First-principles data

[PBEsol ΔSCF on r2SCAN+rVV10 geometries] Ir(111) surface with a 1/4 ML (2×2) oxygen overlayer in fcc hollow sites, Cl atom (in Cl3Si; bonded to Si, and to Ir of the surface) of reacted SiCl4 (split into Cl3Si (on Ir and O) and Cl (on Ir)), θ = 0.98 nm⁻² (remark: its lab check passed, but had no case like this; other products may be lower): core-level Cl 2p3/2 binding energy (from the Fermi level, calibrated to one measured line) = 199.37 eV
[PBEsol ΔSCF on r2SCAN+rVV10 geometries] clean Mo(110), Cl atom (bonded to 3 Mo of the surface; one of 4 alike) of reacted Si2Cl6 (split into 2 × ClSi (on Mo) and 4 × Cl (on Mo)), θ = 0.89 nm⁻² (remark: its lab check passed, but had no case like this; other products may be lower): core-level Cl 2p3/2 binding energy (from the Fermi level, calibrated to one measured line) = 199.34 eV
[r2SCAN ΔSCF on r2SCAN+rVV10 geometries] H-covered Si(100)-p(2×1) with all dimers doubly occupied (one H per dimer Si), Cl atom (bonded to Si of the surface) of the adsorbed product of the step Si-H* + MoCl5 → Si-Cl* + MoHCl4, θ = 0.85 nm⁻² (remark: the product may have lower forms): core-level Cl 2p3/2 binding energy (from the vacuum level of the adsorbate-free surface, calibrated to one measured line) = 203.81 eV
[HSE06 ΔSCF on r2SCAN+rVV10 geometries] hydroxylated α-Al2O3(0001) (15.3 bridging OH/nm²), Cl atom (in Cl3Zr; bonded to Zr; accepting an H bond from O; Cl-Zr 2.46 Å) of the adsorbed product of the step O-H* + ZrCl4 → O-ZrCl3* + HCl, θ = 0.73 nm⁻² (remark: its lab check passed, but had no case like this; the product may have lower forms): core-level Cl 2p3/2 binding energy (from the vacuum level of the adsorbate-free surface, calibrated to one measured line) = 202.38 eV
[PBEsol ΔSCF on r2SCAN+rVV10 geometries] O(2×2)/Ru(0001) surface with hcp-site O at 1/4 ML coverage, Cl atom (bonded to Mo, and to Ru of the surface) of intact adsorbed MoOCl4, θ = 0.99 nm⁻² (remark: its lab check passed, but had no case like this; at best metastable, as a reacted form is lower): core-level Cl 2p3/2 binding energy (from the Fermi level, calibrated to one measured line) = 198.04 eV
[PBEsol ΔSCF on r2SCAN+rVV10 geometries] (101) surface of α-cristobalite SiO2 with a single-silanol density of 4.9 nm⁻², Cl atom (in CHCl3MoO2; bonded to Mo; Cl-Mo 2.26 Å) of the adsorbed product of the step O-MoCl4* + HCOOH → O-MoCl3(O2CH)* + HCl (earlier: MoCl5 binds at O-H and loses Cl as HCl), θ = 0.61 nm⁻² (remark: its lab check passed, but had no case like this; the product may have lower forms): core-level Cl 2p3/2 binding energy (from the vacuum level of the adsorbate-free surface, calibrated to one measured line) = 205.25 eV
[r2SCAN ΔSCF on r2SCAN+rVV10 geometries] amorphous InGaZnO4 surface at a coverage of 6.9 OH per nm², Cl atom (in Cl3Ti; bonded to Ti; one of 2 alike) of the adsorbed product of the step O-H* + TiCl4 → O-TiCl3* + HCl, θ = 0.86 nm⁻² (remark: its lab check passed, but had no case like this; one small patch, and a learned potential made the glass; the surface is metastable, as it has a lower form; the product may have lower forms): core-level Cl 2p3/2 binding energy (from the vacuum level of the adsorbate-free surface, calibrated to one measured line) = 203.44 eV
[HSE06 ΔSCF on r2SCAN+rVV10 geometries] OH-terminated m-HfO2(-111) (terminal OH: 2.3 nm⁻², bridging OH: 2.3 nm⁻²), Cl atom (bonded to Si) of intact adsorbed SiCl4, θ = 0.76 nm⁻² (remark: its lab check passed, but had no case like this; at best metastable, as a reacted form is lower): core-level Cl 2p3/2 binding energy (from the vacuum level of the adsorbate-free surface, calibrated to one measured line) = 204.90 eV
[PBEsol ΔSCF on r2SCAN+rVV10 geometries] bare Cu(111), Cl atom (bonded to Mo, and to 2 Cu of the surface; one of 2 alike) of intact adsorbed MoOCl4, coverage 1.14 per nm² (remark: its lab check passed, but had no case like this; at best metastable, as a reacted form is lower): core-level Cl 2p3/2 binding energy (from the Fermi level, calibrated to one measured line) = 198.87 eV
[r2SCAN ΔSCF on r2SCAN+rVV10 geometries] CoSi2(111) (bare, Si-Co-Si termination), Cl atom (bonded to Si and Co of the surface) of reacted SiMe2Cl2 (split into C2H6ClSi (on Co) and Cl (on Co and Si)), θ = 0.91 nm⁻² (remark: its lab check passed, but had no case like this; other products may be lower): core-level Cl 2p3/2 binding energy (from the Fermi level, calibrated to one measured line) = 198.81 eV
[r2SCAN ΔSCF on r2SCAN+rVV10 geometries] β-Si3N4(0001) with 6.0 NH2 and 6.0 NH per nm², Cl atom (bonded to Si; Cl-Si 2.04 Å; one of 4 alike) of intact adsorbed Si2Cl6, coverage 0.67 per nm² (remark: its lab check passed, but had no case like this): core-level Cl 2p3/2 binding energy (from the vacuum level of the adsorbate-free surface, calibrated to one measured line) = 203.94 eV
[RPBE ΔSCF on r2SCAN+rVV10 geometries] clean Co(0001), Cl atom (in ClSi; bonded to Si) of reacted Si2Cl6 (split into Cl3Si2 (on Co) and 3 × Cl (on Co)), θ = 1.19 nm⁻² (remark: its lab check passed, but had no case like this; other products may be lower): core-level Cl 2p3/2 binding energy (from the Fermi level, calibrated to one measured line) = 199.16 eV
[r2SCAN ΔSCF on r2SCAN+rVV10 geometries] bare AlN(10-10), Cl atom (bonded to Ti, and to Al of the surface; one of 4 alike) of intact adsorbed TiCl4, coverage 1.08 per nm² (remark: its lab check passed, but had no case like this; partly dissociated, with a bond stretched by over 18%): core-level Cl 2p3/2 binding energy (from the vacuum level of the adsorbate-free surface, calibrated to one measured line) = 204.05 eV
[PBEsol ΔSCF on r2SCAN+rVV10 geometries] bare Rh(111), Cl atom (in Cl4Mo; bonded to Mo, and to 2 Rh of the surface; one of 2 alike) of the adsorbed product of the step MoCl5 → MoCl4* + Cl*, coverage 1.01 per nm² (remark: its lab check passed, but had no case like this; the product may have lower forms): core-level Cl 2p3/2 binding energy (from the Fermi level, calibrated to one measured line) = 198.69 eV
[HSE06 ΔSCF on r2SCAN+rVV10 geometries] bare, unpassivated (-111) surface of the monoclinic polymorph of ZrO2, Cl atom (in Cl2Hf; bonded to Hf) of the adsorbed product of the step HfCl3* → HfCl2* + Cl* (earlier: HfCl4 dissociates at its bond to Cl), θ = 0.75 nm⁻² (remark: its lab check passed, but had no case like this; the product may have lower forms): core-level Cl 2p3/2 binding energy (from the vacuum level of the adsorbate-free surface, calibrated to one measured line) = 204.05 eV
[RPBE ΔSCF on r2SCAN+rVV10 geometries] clean W(110), Cl atom (in ClMoO2; bonded to Mo, and to W of the surface) of reacted MoO2Cl2 (split into ClMoO2 (on W) and Cl (on W)), θ = 0.88 nm⁻² (remark: its lab check passed, but had no case like this; other products may be lower): core-level Cl 2p3/2 binding energy (from the Fermi level, calibrated to one measured line) = 198.91 eV